AuCo14(210) slab (P4_2/mnm); DFT (r2SCAN); surface energy γ 2.01 J/m^2